DFT results

Y2Ti2GeSi (P4mm, #99) | SCAN | volume per atom: 20.7 A^3/atom